Calculated properties

Formula & Case & Functional & Remark & Base-10 logarithm of the defect diffusivity in cm²/s at 100 °C, Fermi energy at the conduction band edge, with trapping at charge -1 & Base-10 logarithm of the defect diffusivity in cm²/s at 200 °C, Fermi energy at the conduction band edge, with trapping at charge -1 & Base-10 logarithm of the defect diffusivity in cm²/s at 300 °C, Fermi energy at the conduction band edge, with trapping at charge -1 & Base-10 logarithm of the defect diffusivity in cm²/s at 400 °C, Fermi energy at the conduction band edge, with trapping at charge -1 \\
\hline
interstitial H in amorphous InGaZnO4 of low density (5.24 g/cm³) & mean over samples & HSE06 + transition-state theory with r²SCAN prefactors & a learned potential made the glass; the activation energy is too high, to judge by measurements & -18.3 & -14.9 & -12.7 & -11.1 \\